We ran SevenNet-l3i5 (machine-learned potential) on a (0 1 0)-oriented surface of In₅NP₂As₂ (space group Cm, No. 8) (4.1 Å thick film) and found that its surface energy is 0.4 J/m2.

We ran DFT-HSE06 on a (1 0 0)-oriented surface of Zn₂MnN₃ (space group Cmc2₁, No. 36) (9.4 Å thick film) (remark: not the ground state; doubtful) and found that its calculated band gap is 1.2 eV.

We ran DFT-HSE06 on Oᵢ⁰ in NaHCN₂ (space group Pbcm, No. 57) (40-atom supercell, referenced to the pure elements) and found that its defect formation energy is 0.1 eV.

We ran TASK on Hf4PdGa (space group P4/mcc) and found that its density of states within about 0.4 eV of the Fermi level is 0.857 states/eV per atom.

When HgLi₂SiSe₄ (space group I4̄2m, No. 121) is calculated with r²SCAN+rVV10, the calculated band gap is 1.6 eV.

When Ga_In⁰ in GaInCdSe₂Te₂ (space group C2, No. 5) (35-atom supercell, referenced to the pure elements) is calculated with DFT-HSE06, the defect formation energy is 0.0 eV.

We ran DFT (LDA) on a (1 0 0)-oriented surface of Mo₆Ti (space group Fmmm, No. 69) (4.7 Å thick film) and found that its density of states within about 0.2 eV of the Fermi level is 1.032 states/eV per atom.

When Cr_V in VTi₅N₃ (space group Cmmm, No. 65) (site fraction 1/4) is calculated with DFT-r2SCAN (remark: doubtful: the cells may be in different spin or electronic states, so their differences needn't come from the stated change), the density of states within about 0.4 eV of the Fermi level is 0.495 states/eV per atom and the net spin moment of the cell is 2.849 μB.

When ZnCuPt₂ (space group R3̄m, No. 166) is calculated with DFT (LDA), the calculated band gap is 0.0 eV.

We ran DFT-HSE06 on a neutral Nb vacancy in ZrTa2NbN4 (space group P-6m2) (32-atom cell, from the pure elements) (remark: doubtful: it includes the strain energy of another functional's geometry) and found that its defect formation energy is 2.9 eV.

We ran DFT-PBEsol on In_Si in gupeiite (Fe₃Si) (In doping level: 25%) and found that its density of states within about 0.4 eV of the Fermi level is 0.918 states/eV per atom, its spin polarisation near the Fermi level is -2.97 %, its net spin moment of the cell is 20.77 μB and its largest spin moment on one atom is 2.591 μB.

We ran DFT-r2SCAN on Te_As (next to 4 In) in GaIn₇As₈ (space group I4̄m2, No. 119) (site fraction 1/16) and found that its substitution energy is 0.6 eV.

When the (010) surface of Mn2Co3Al (space group Cmmm) (17.8 Å film) is calculated with DFT-PBEsol, the calculated band gap is 0.0 eV.

We ran PET-MAD-S 1.6+D3(BJ) (machine-learned potential) on a 2D form of Ga₂Se₃ (space group C2/m, No. 12) (thickness 1 layer) and found that its cleavage energy is 0.3 J/m2.

When Nb2VAu (space group P4/mmm) is calculated with MACE-MPA-0 (machine-learned potential), the elastic constant C44 is 37.19 GPa and the Poisson's ratio (Hill average) is 0.383.

We ran DFT-HSE06 on a (101̄0)-oriented surface of CuAu₅ (space group P6̄2m, No. 189) (17.0 Å thick film) (remark: doubtful: it includes the strain energy of another functional's geometry) and found that its surface energy is 1.0 J/m2.

We ran BEEF-vdW on Pb_Au in δ-SnAu (site fraction 1/16) and found that its density of states within about 0.4 eV of the Fermi level is 0.381 states/eV per atom.

We ran DFT-r2SCAN on the (110) surface of Ca2Au3Al4Si2 (space group Cmmm) (4.1 Å film) (remark: doubtful) and found that its density of states within about 0.2 eV of the Fermi level is 0.410 states/eV per atom.

We ran mBEEF on a (0 1 0)-oriented surface of NiTiHfSi₃ (space group Amm2, No. 38) (3.7 Å thick film) and found that its work function is 4.2 eV.

We ran HISS on a (1 1 0)-oriented surface of AuScCaTe₃ (space group P2₁/m, No. 11) (10.9 Å thick film) and found that its calculated band gap is 1.6 eV.

When Ga₂Nb₅TaN₂ (space group Amm2, No. 38) is calculated with PET-OMat-S (machine-learned potential), the energy of formation is -0.7 eV/atom.

When Ir₃HfSc₂ (space group P4/mmm, No. 123) is calculated with DFT-r2SCAN, the energy of formation is -1.1 eV/atom.

We ran PBEsol+DMFT on N_C⁰ in Ag₃CoC₆N₆ (space group P3̄1m, No. 162) (32 atoms/cell) and found that its largest lasting moment of a d shell in the paramagnet is 0.661 μB and its largest instantaneous moment of a d shell is 1.348 μB.

When NdOI (space group P4/nmm, No. 129) is calculated with PBEsol+SOC, the largest spin moment on one atom is 2.830 μB and the largest orbital moment on one atom, in size is 2.259 μB.

We ran optB88-vdW on Mg_As in Cu₃AsS₄ (space group Pmn2₁, No. 31) (Mg doping level: 25%) and found that its calculated gap between filled and empty levels is 0.000 eV.

When Ag substituting for Mn in PtMn (space group P4/mmm) (1 in 16) is calculated with DFT-HSE06, the substitution energy is 1.5 eV.

When the (110) surface of GaAlSb2 (space group Pca21) (10.6 Å film) is calculated with rev-vdW-DF2 (remark: doubtful: it includes the strain energy of another functional's geometry), the surface energy is 0.8 J/m2.

We ran DFT-r2SCAN on a (0001)-oriented surface of AlTa₆Ti₈ (space group R3̄, No. 148) (11.2 Å thick film) and found that its surface energy is 2.1 J/m2.

We ran r²SCAN+SOC on In_Pd in PdPt₄La (space group P6̄m2, No. 187) (site fraction 1/6) (remark: doubtful: it includes the strain energy of another functional's geometry) and found that its substitution energy is -0.1 eV.

We ran DFT-PBEsol on V_Pt⁰ (11-fold site) in Ga₄Pt₆La (space group P6̄m2, No. 187) (33-atom supercell, referenced to the pure elements) and found that its defect formation energy is 1.4 eV.

We ran DFT-r2SCAN on Hg_In in Al₃In₂Sb₅ (space group Cm, No. 8) (site fraction 1/6) (remark: doubtful) and found that its substitution energy is 1.0 eV.

We ran DFT-PBEsol on the (001) surface of NdTeCl (space group P4/nmm) (8.0 Å film) and found that its electron affinity is 5.4 eV.